{"formula": "Ba2SrIn2As2P2", "sg": "Cm, monoclinic", "xc": "r2SCAN0", "remark": "doubtful: it includes the strain energy of another functional's geometry", "ΔE_mix vs. C2/m Ba2SrIn2As4 and C2/m Ba2SrIn2P4 [meV/atom]": 3.322}